Calculated properties

Y3InN2 (No. 194) was studied in r2SCAN, where its net spin moment equals 0.00 μB per atom. Within r2SCAN+D4, Ta2Nb2C3S2 (R3m) is found to have a net spin moment of 0.00 μB per atom.